First-principles data

Zr3GaO [Cmcm, No. 63] | r2SCAN | O 2p orbital occupancy per atom: 4.8 | DOS-weighted average of E − EF over occupied O 2p states: -7.07 eV
La2Ni4InGa [P-3m1, No. 164] | r2SCAN | La 5d orbital occupancy per atom: 2.2 | DOS-weighted average of E − EF over occupied La 5d states: -2.44 eV | La 4f orbital occupancy per atom: 0.2 | DOS-weighted average of E − EF over occupied La 4f states: -1.71 eV | Ni 3d orbital occupancy per atom: 8.9 | DOS-weighted average of E − EF over occupied Ni 3d states: -1.82 eV
Sr3Mg3Ag2 [Pnma, No. 62] | r2SCAN | Ag 4d orbital occupancy per atom: 9.9 | DOS-weighted average of E − EF over occupied Ag 4d states: -5.07 eV
RhSnAs [P21/c] | r2SCAN | As 4s orbital occupancy per atom: 1.7 | DOS-weighted average of E − EF over occupied As 4s states: -11.08 eV | As 4p orbital occupancy per atom: 3.3 | DOS-weighted average of E − EF over occupied As 4p states: -3.38 eV
Ba2PuTaO6 [C2/m, No. 12] | r2SCAN+U | Ba 5p orbital occupancy per atom: 5.9 | DOS-weighted average of E − E_VBM over occupied Ba 5p states: -13.14 eV | Pu 6d orbital occupancy per atom: 1.2 | DOS-weighted average of E − E_VBM over occupied Pu 6d states: -4.61 eV | Pu 5f orbital occupancy per atom: 5.3 | DOS-weighted average of E − E_VBM over occupied Pu 5f states: -0.50 eV
La5Ni5Cu2 [C2/m, No. 12] | r2SCAN | La 5d orbital occupancy per atom: 2.4 | DOS-weighted average of E − EF over occupied La 5d states: -2.15 eV | La 4f orbital occupancy per atom: 0.2 | DOS-weighted average of E − EF over occupied La 4f states: -1.60 eV | Ni 3d orbital occupancy per atom: 8.9 | DOS-weighted average of E − EF over occupied Ni 3d states: -1.73 eV
FePaGe2O8 [I-4m2] | r2SCAN+U | Fe 3d orbital occupancy per atom: 5.6 | DOS-weighted average of E − E_VBM over occupied Fe 3d states: -6.06 eV | Pa 6d orbital occupancy per atom: 1.5 | DOS-weighted average of E − E_VBM over occupied Pa 6d states: -3.33 eV | Pa 5f orbital occupancy per atom: 1.4 | DOS-weighted average of E − E_VBM over occupied Pa 5f states: -2.04 eV
CoTiWO6 [P-31c, No. 163] | r2SCAN+U | O 2p orbital occupancy per atom: 4.9 | DOS-weighted average of E − E_VBM over occupied O 2p states: -2.93 eV
MgPt7Bi2P2 [I4/mmm, No. 139] | r2SCAN | P 3p orbital occupancy per atom: 3.5 | DOS-weighted average of E − EF over occupied P 3p states: -4.92 eV
copper trifluoride (CuF3) [R-3c, No. 167] | r2SCAN | Cu 3d orbital occupancy per atom: 8.7 | DOS-weighted average of E − E_VBM over occupied Cu 3d states: -3.07 eV | F 2p orbital occupancy per atom: 5.6 | DOS-weighted average of E − E_VBM over occupied F 2p states: -1.99 eV
C3H12N12O2 [P-1] | r2SCAN+rVV10 | N 2p orbital occupancy per atom: 3.3 | DOS-weighted average of E − E_VBM over occupied N 2p states: -4.59 eV
Zn3Ga [P21/m, No. 11] | r2SCAN | Zn 3d orbital occupancy per atom: 10 | DOS-weighted average of E − EF over occupied Zn 3d states: -7.85 eV | Ga 4s orbital occupancy per atom: 1.5 | DOS-weighted average of E − EF over occupied Ga 4s states: -6.48 eV | Ga 4p orbital occupancy per atom: 3.0 | DOS-weighted average of E − EF over occupied Ga 4p states: -3.91 eV